Computed values

1. WO2Cl2 adsorbed on W(110): detailed balance with unit sticking on RPBE//rev-vdW-DF2 (remark: the same calculation in rev-vdW-DF2 missed its lab check on binding energies; a pose with a barely broken bond is lower; some starts fell apart, so it may be short-lived) log10 of the thermal desorption rate constant k_des in s⁻¹ at 200 °C -5.9, log10 of the thermal desorption rate constant k_des in s⁻¹ at 300 °C -1.8, log10 of the thermal desorption rate constant k_des in s⁻¹ at 400 °C 1.1
2. atomic I adsorbed on Ru/Si-terminated CsCl-type RuSi(110): detailed balance with unit sticking on r²SCAN+rVV10//rev-vdW-DF2 (remark: the same calculation in rev-vdW-DF2 missed its lab check on binding energies) log10 of the thermal desorption rate constant k_des in s⁻¹ at 200 °C -15.3, log10 of the thermal desorption rate constant k_des in s⁻¹ at 300 °C -10.2, log10 of the thermal desorption rate constant k_des in s⁻¹ at 400 °C -6.6